Calculations on SnSe, doped with 10^17.5 cm⁻³ Ag, grown at 700 °C with anion share 1 with VASP (PBEsol with hybrid band edges) yield a base-10 logarithm of the hole concentration per cm³ of 19.75, a log10 of the number of compensating elementary charges per cm³ of 16 and a chemical potential excess over saturation of -0.475 eV.